Calculated properties

Compound & Space group & Functional & Result \\
\hline
UNpO4 & R-3m & DFT-HSE06 & sizes of the largest moments within atomic spheres (Np) 2.71 μB; sizes of the largest moments within atomic spheres (U) 1.72 μB \\
ordered Cs₁.₅Rb₀.₅OsO₄ & No. 164 & DFT-HSE06 & sizes of the largest moments within atomic spheres (Os) 0.69 μB; sizes of the largest moments within atomic spheres (O) 0.17 μB \\
potassium manganese tin chloride (K₂MnSnCl₆) & No. 2 & DFT-HSE06 & sizes of the largest moments within atomic spheres (Mn) 4.48 μB \\
lithium nickel bromide (LiNi₂Br₆) & No. 12 & DFT-HSE06 & sizes of the largest moments within atomic spheres (Ni) 1.55 μB; sizes of the largest moments within atomic spheres (Br) 0.14 μB \\